Nb1 Ru4 Ti2 W1 (space group P4/mmm) by optPBE-vdW → density of states within about 0.2 eV of the Fermi level 1.418 states/eV per atom
Al1 As1 Ga1 N1 (space group P3m1) by hybrid DFT (HSE06) → density of states within about 0.2 eV of the Fermi level 0.093 states/eV per atom
Mg1 Pb1 Sn2 Te4 (space group P2/m), ε_biax = +4.5% in the (001) plane by SCAN → volume 32.6 Å³ per atom
Ca1 Mg2 Sb2 (space group P-3m1), uniaxial strain ε = +0.5% along [11-20] by BLYP → energy relative to the unstrained cell 0.152 meV/atom, uniaxial stress, positive in tension 0.325 GPa
Ni3InN (space group Pm-3m) by RPA@PBEsol (remark: doubtful: it includes the strain energy of another functional's geometry) → formation energy -0.07 eV per atom
Ba1 In2 Te4 (space group I422) by BEEF-vdW → volume 40.0 Å³ per atom
YNbO4 (space group C2/m) by hybrid DFT (HSE06) (remark: doubtful: it includes the strain energy of another functional's geometry) → formation energy -3.23 eV per atom
ordered Mg0.5Zn0.5Se (space group P3m1) by MVS → hole mass (harmonic mean over directions) 0.494 m_e
Fe2 Ta1 Zr1 (space group P4/mmm) by RPA@PBEsol (remark: doubtful: it includes the strain energy of another functional's geometry) → formation energy -0.14 eV per atom
Ag1 Al1 Ir1 Mg1 (space group F-43m) by DFT-PBEsol → lowest optical phonon at the zone centre (negative if imaginary) 114.0 cm⁻¹, electron-phonon coupling constant λ 0.265, electrons' mean free path at 300 K 18.74 nm
In1 Mg7 (space group Fm-3m) by DFT (r2SCAN) → volume 22.5 Å³ per atom
Ba2 Ca1 O8 V2 (space group R-3m) by hybrid DFT (HSE06) → calculated smallest direct gap 5.648 eV
Hf1 N2 Zn1 (space group I-42d) by PET-OMat-S (machine-learned potential) → elastic Debye temperature 332.7 K
V1 W3 (space group Fm-3m) by hybrid DFT (HSE06) (remark: doubtful: it includes the strain energy of another functional's geometry) → formation energy -0.10 eV per atom
Mo1 Ni1 Si3 Zr1 (space group Amm2) by HSEsol → bulk modulus 170 GPa
ordered AlAs0.25Sb0.75 (space group Pmm2) by PET-MAD-S 1.6 (machine-learned potential) → bulk modulus 54 GPa